Simulation summary

Task: estimate the r2SCAN+U result for Cs2MnBr4F2 (space group C2/m, #12).
Answer: max. atomic moment 2.82 μ_B, saturation magnetic polarisation Js 0.00 T and energy change from FM to the most stable non-FM ordering -4 meV per magnetic atom

Q: What does r2SCAN+U give for CrNb2O6 (space group Cmmm, #65)?
A: The max. atomic moment is 2.89 μ_B, the saturation magnetic polarisation Js is 0.00 T and the energy change from FM to the most stable non-FM ordering is -205 meV per magnetic atom.

Task: estimate the GGA-PBE result for HgMoF3 (space group Pm-3m, #221).
Answer: max. atomic moment 1.73 μ_B, saturation magnetic polarisation Js 0.00 T and energy change from FM to the most stable non-FM ordering -160 meV per magnetic atom

Q: What does r²SCAN give for Cr2CoAl2Si4 (space group I4/mmm)?
A: The max. atomic moment is 1.16 μ_B, the saturation magnetic polarisation Js is 0.11 T, the modulus of the electron spin polarization P(EF) is 61 % and the energy change from FM to the most stable non-FM ordering is 0.0 meV per magnetic atom.

Task: estimate the r2SCAN+rVV10 result for Gd3O4Br (space group P4/mmm) (remark: the magnetic order is undecided).
Answer: max. atomic moment 6.89 μ_B, saturation magnetic polarisation Js 0.59 T and energy change from FM to the most stable non-FM ordering -4.4 meV per magnetic atom

Q: What does r2SCAN+U give for La2TiVO6 (space group R-3, #148)?
A: The max. atomic moment is 2.02 μ_B, the saturation magnetic polarisation Js is 0.00 T and the energy change from FM to the most stable non-FM ordering is -18 meV per magnetic atom.

Q: What does r²SCAN give for Na3FeV2O8 (space group P-3)?
A: The max. atomic moment is 3.92 μ_B, the saturation magnetic polarisation Js is 0.00 T and the energy change from FM to the most stable non-FM ordering is -5 meV per magnetic atom.

Task: estimate the r²SCAN result for CuNi3O4 (space group Cmmm, #65) (remark: the magnetic order is undecided).
Answer: max. atomic moment 1.57 μ_B, saturation magnetic polarisation Js 0.00 T and energy change from FM to the most stable non-FM ordering -78 meV per magnetic atom

Q: What does r2SCAN+rVV10 give for Cs2CoMnF6 (space group Fm-3m)?
A: The max. atomic moment is 4.25 μ_B and the saturation magnetic polarisation Js is 0.15 T.
Measurements on Cs2CoMnF6 (12R, R-3m) find a saturation moment per atom of 0.199 μB.

Task: estimate the r2SCAN+U+rVV10 result for AlMoSCl4 (space group P4/n, #85).
Answer: max. atomic moment 1.77 μ_B, saturation magnetic polarisation Js 0.00 T and energy change from FM to the most stable non-FM ordering -287 meV per magnetic atom

Q: What does r²SCAN give for LiCo2FeS4 (space group Pc, #7)?
A: The max. atomic moment is 3.44 μ_B and the saturation magnetic polarisation Js is 0.08 T.

Task: estimate the r²SCAN result for Nb4FeGe (space group P4/mcc, #124).
Answer: max. atomic moment 1.79 μ_B, saturation magnetic polarisation Js 0.00 T, modulus of the electron spin polarization P(EF) 0.0 % and energy change from FM to the most stable non-FM ordering -11 meV per magnetic atom

Task: estimate the r2SCAN+U result for Sr2MnCrO6 (space group I4/mmm, #139).
Answer: max. atomic moment 2.46 μ_B, saturation magnetic polarisation Js 0.11 T and energy change from FM to the most stable non-FM ordering -112.3 meV per magnetic atom

Q: What does r2SCAN+U give for Mn2TiRuO6 (space group R3, #146)?
A: The max. atomic moment is 4.13 μ_B, the saturation magnetic polarisation Js is 0.87 T, the modulus of the electron spin polarization P(EF) is 100 % and the energy change from FM to the most stable non-FM ordering is 15 meV per magnetic atom.

Task: estimate the r²SCAN result for Fe3Rh (space group P4/mmm).
Answer: max. atomic moment 3.15 μ_B, saturation magnetic polarisation Js 2.23 T, modulus of the electron spin polarization P(EF) 39 % and energy change from FM to the most stable non-FM ordering 74 meV per magnetic atom
Experiment gives Fe0.75Rh0.25 (alloy) a saturation moment per atom of 2.39 μB (0 K).

Q: What does r2SCAN+U give for NiMnAc2O6 (space group R-3, #148)?
A: The max. atomic moment is 2.75 μ_B and the saturation magnetic polarisation Js is 0.48 T.

Task: estimate the r²SCAN result for Cs3NiS3 (space group C2/m, #12).
Answer: max. atomic moment 1.47 μ_B, saturation magnetic polarisation Js 0.00 T and energy change from FM to the most stable non-FM ordering -71.6 meV per magnetic atom

Task: estimate the r²SCAN result for K2GdReH6 (space group Fm-3m, #225).
Answer: max. atomic moment 6.85 μ_B, saturation magnetic polarisation Js 0.63 T and energy change from FM to the most stable non-FM ordering 1 meV per magnetic atom

Q: What does r2SCAN+U give for YNiO3 (space group R-3, #148)?
A: The max. atomic moment is 1.47 μ_B, the saturation magnetic polarisation Js is 0.22 T and the energy change from FM to the most stable non-FM ordering is 30 meV per magnetic atom.
Experimentally, YNiO3 (monoclinic perovskite, P21/c) has an ordered moment of 0.7 μB (for Ni, Ni4+ site of charge-disproportionated structure).

Task: estimate the r2SCAN+U result for VBr3 (space group P63/mcm).
Answer: max. atomic moment 1.81 μ_B, saturation magnetic polarisation Js 0.00 T and energy change from FM to the most stable non-FM ordering -20 meV per magnetic atom

Task: estimate the r2SCAN+U result for MnRuO4 (space group P-421m).
Answer: max. atomic moment 3.04 μ_B, saturation magnetic polarisation Js 0.00 T and modulus of the electron spin polarization P(EF) 0.0 %

Q: What does r2SCAN+U give for La4Co2O9 (space group C2)?
A: The max. atomic moment is 2.88 μ_B and the saturation magnetic polarisation Js is 0.00 T.

Q: What does r²SCAN give for Mn2TeO6 (space group P-31c, #163)?
A: The max. atomic moment is 4.21 μ_B, the saturation magnetic polarisation Js is 0.00 T and the energy change from FM to the most stable non-FM ordering is -8 meV per magnetic atom.

Task: estimate the r2SCAN+U result for Ni2FeOF5 (space group I41md, #109) (remark: the magnetic order is undecided).
Answer: max. atomic moment 3.92 μ_B, saturation magnetic polarisation Js 0.00 T and energy change from FM to the most stable non-FM ordering -41 meV per magnetic atom

Task: estimate the r2SCAN+U result for Fe4O3F5 (space group Cmcm, #63).
Answer: max. atomic moment 3.93 μ_B, saturation magnetic polarisation Js 0.09 T and energy change from FM to the most stable non-FM ordering -156 meV per magnetic atom

Q: What does r²SCAN give for Ti3MnC3N (space group Pm-3m, #221)?
A: The max. atomic moment is 2.78 μ_B, the saturation magnetic polarisation Js is 0.45 T, the modulus of the electron spin polarization P(EF) is 19 % and the energy change from FM to the most stable non-FM ordering is 47 meV per magnetic atom.

Q: What does r²SCAN give for GdNi3IrB (space group Cmm2)?
A: The max. atomic moment is 7.07 μ_B, the saturation magnetic polarisation Js is 1.01 T, the modulus of the electron spin polarization P(EF) is 30 % and the energy change from FM to the most stable non-FM ordering is 8 meV per magnetic atom.

Q: What does r²SCAN give for CaEu3Sb3Te (space group Pm-3m, #221)?
A: The max. atomic moment is 6.72 μ_B, the saturation magnetic polarisation Js is 0.00 T, the modulus of the electron spin polarization P(EF) is 0.0 % and the energy change from FM to the most stable non-FM ordering is -14 meV per magnetic atom.

Task: estimate the r2SCAN+rVV10 result for monoclinic Ni3Se4.
Answer: max. atomic moment 0.83 μ_B, saturation magnetic polarisation Js 0.04 T and modulus of the electron spin polarization P(EF) 33 %

Task: estimate the r2SCAN+U result for KMn(CO3)2 (space group P-1, #2).
Answer: max. atomic moment 3.42 μ_B, saturation magnetic polarisation Js 0.00 T and energy change from FM to the most stable non-FM ordering -9 meV per magnetic atom

Task: estimate the r²SCAN result for URe2C2 (space group P-3m1).
Answer: max. atomic moment 1.44 μ_B, saturation magnetic polarisation Js 0.00 T, modulus of the electron spin polarization P(EF) 0.0 % and energy change from FM to the most stable non-FM ordering -7.2 meV per magnetic atom

Q: What does r2SCAN+U give for Na3Mn5O10 (space group C2/m, #12)?
A: The max. atomic moment is 3.34 μ_B, the saturation magnetic polarisation Js is 0.00 T and the energy change from FM to the most stable non-FM ordering is -15 meV per magnetic atom.